Crystal  System  Theory  Remark  Result
hydroxylated m-ZrO$_2$($\bar{1}$11) with 4.5 bridging OH/nm²  reaction O-[C6H11]* + Ru(EtCp)2 → O-Ru(EtCp)* + [C6H11]EtCp (Ru(EtCp)2 = bis(ethylcyclopentadienyl)ruthenium) at a full inhibitor layer of 3-hexyne (bound by hexyne + H* → C6H11*; 3.0 per nm²), less one molecule per cell,, cell footprint 1.33 nm²  rev-vdW-DF2//r2SCAN+rVV10  not checked against measurements; from a constrained structure, not a true saddle; the reference layer relaxed to a lower form  transition-state energy (relative to the separated reactants) 2.65 eV; activation barrier (from the adsorbed state) 3.28 eV
the reaction SiH3SiH2SiH2* → SiH2SiH2* + SiH3* on Si-terminated C54-TiSi2(111)  -  rev-vdW-DF2  not checked against measurements  reaction energy (each species adsorbed separately) -0.16 eV
dissociative electron attachment to gas-phase ZrCl$_2$(OH)$_2$ producing ZrCl$_2$(OH)⁻ and OH  -  B2GP-PLYP-D3(BJ)//ωB97X-D3(BJ)  not checked against measurements  thermochemical threshold energy at 0 K 4.44 eV
single Li adatom on free-standing pristine monolayer h-BN under 6% biaxial tensile strain  TS for passing through the sheet  r2SCAN+rVV10  -  deformation energy of the sheet 5.27 eV